{"formula": "sp²-hybridized amorphous BN", "case": "reaction B-N + HBr → B-Br + H-N of one molecule with one B-N bond, typical-bond average, N = 2", "xc": "r²SCAN on r²SCAN+rVV10 geometries", "remark": "barely checked against measurements; the glass is a bond-switching model; probably about 0.2 eV too low, to judge by coupled cluster on molecules; many such bonds gave no path; the molecule may have easier ways to react", "transition state energy ETS (referenced to the free gas and pristine glass) [eV]": 3.00, "barrier height from the molecule's lowest-energy configuration adjacent to the bond [eV]": 2.34}
{"formula": "β-Si₃N₄(0001) slab capped with 6.0 NH₂/nm² and 6.0 NH/nm²", "case": "etch step (*N)2(*NH)Si(OCH3) + HCl(g) → (*N)2(*NH)SiCl + CH3OH(g) (HCl replacing OCH3), 1.50 nm² slab model", "xc": "HSE06-D3(BJ)//r²SCAN+rVV10 with a CCSD(T) cluster correction", "remark": "r2SCAN+rVV10 missed its lab check on barriers; a higher saddle may lie on the way; the saddle may be that of another motion", "transition-state energy relative to the separated reactants [eV]": 1.61, "backward activation energy Ea,b (adsorbed products as reference) [eV]": 1.84}
{"formula": "amorphous GeSe", "case": "reaction Ge-Se + HCl → Ge-Cl + H-Se of one molecule with one Ge-Se bond, lowest found in a search over such bonds", "xc": "r²SCAN+rVV10", "remark": "barely checked against measurements; a learned potential made the glass; probably about 0.2 eV too low, to judge by coupled cluster on molecules; the molecule may have easier ways to react; the attacked bond doesn't fully break", "transition state energy ETS (referenced to the free gas and pristine glass) [eV]": 0.24}
{"formula": "non-crystalline Si₄O₅N₂", "case": "reaction Si-O + H2 → Si-H + H-O of one molecule with one Si-O bond, attacked Si centre linked to 2 O and 2 N, at one 1.65 Å bond selected for a low-lying TS and product, leaving O shared by 2 Si at an angle of 91°", "xc": "rev-vdW-DF2 on r²SCAN+rVV10 geometries", "remark": "barely checked against measurements; a learned potential made the glass; other bonds change too; probably about 0.2 eV too low, to judge by coupled cluster on molecules", "transition state energy ETS (referenced to the free gas and pristine glass) [eV]": 1.45, "barrier height from the molecule's lowest-energy configuration adjacent to the bond [eV]": 0.83}